PBEsol predicts that Cu2Ir4TiZr in P4/mmm, #123 (-1% isotropic strain within the (100) plane) has an atomic volume of 14 A^3/atom.
HSE06 predicts that AlHfTa in P63/mmc, #194 has an atomic volume of 18 A^3/atom.
vdW-DF-cx predicts that CdF6MgRb2 in Fm-3m, #225 has a theoretical electronic band gap of 5.1 eV.
HSE06 predicts that CsBrCl2 in P63/mmc (+2% biaxial strain in the (0001) plane) has an effective mass of electrons of 1.50 m_0.
HSEsol+SOC gives Ag2Al6CoRu in P3m1, #156 (-3.6% isotropic strain within the (10-10) plane) a DOS near EF (about ±0.2 eV) of 0.271 states/eV per atom, a strain energy per atom of 34.00 meV atom⁻¹ and a mean in-plane stress σ∥ (positive = tensile) of -10.02 GPa.
HSE06 gives Co2HfSi2 in I4/mmm, #139 (remark: doubtful: the average over energy may be far from the value at the Fermi level itself, and can even change the other way) a DOS near EF (about ±0.2 eV) of 0.266 states/eV per atom.
MACE-MPA-0 (machine-learned potential) predicts that Ca2TaPbO6 in R3 has a min. optical phonon freq. at Γ (imag. as negative) of 101.3 cm⁻¹.
GFN1-xTB (tight binding) gives Ge7Si2C in R3m (at 6 GPa) an atomic volume of 20 A^3/atom.
r2SCAN gives Pt2B in Pnnm (at 4 GPa) an atomic volume of 13 A^3/atom.
mBEEF gives Al2AsGa3P4 in R3m, #160 a theoretical direct band gap of 2.098 eV.
PBEsol predicts that Rh4NiCu5 in P3m1 (-0.5% biaxial strain in the (0001) plane) has an atomic volume of 12 A^3/atom.
LDA gives AsCoPd in Pnma, #62 an atomic volume of 13 A^3/atom.
PBEsol gives Co3Ga2Ge2 in R-3m, #166 an atomic volume of 13 A^3/atom.
r2SCAN gives La4CoNi3O10 in P-1 a largest atomic spin magnetic moment of 1.598 Bohr magnetons.
PBEsol gives O4Pb3 in Pbam, #55 (at p = 9 GPa) an effective mass of electrons of 0.52 m_0.
HSE03 gives CoCr in P4/mmm, #123 a DOS near EF (about ±0.2 eV) of 0.447 states/eV per atom and a Fermi velocity averaged over the Fermi surface of 6.844 10⁵ m/s.
HSE06 gives MnIrCoGe in F-43m a magnetic moment per atom of 1.3 μ_B/atom.
PET-MAD-S 1.6 (machine-learned potential) predicts that In3Sb2Te in P63/mmc has an atomic volume of 29 A^3/atom.
HSE06 gives Ir7Ni2Rh in P3m1, #156 a formation energy from the elements of 0.1 eV/atom.
PET-OMat-S (machine-learned potential) gives Al3Ni2Ru4Ti3 in P3m1, #156 a formation energy from the elements of -0.7 eV/atom.
optB88-vdW gives Ca2CoO2S2Zn in P3m1, #156 (remark: doubtful: it includes the strain energy of another functional's geometry) a formation energy from the elements of -2.1 eV/atom.
vdW-DF-cx gives HfMo2Si4Zr3 in Amm2, #38 a DOS near EF (about ±0.2 eV) of 0.360 states/eV per atom.
HISS predicts that perfluoronaphthalene (C10F8) (+1.6% axial strain in the [010] direction) (remark: doubtful) has a hole eff. mass (directional harmonic avg.) of 8.364 m_0.
PBEsol gives Au6In2SbSn in P-6m2, #187 a DOS near EF (about ±0.2 eV) of 0.461 states/eV per atom.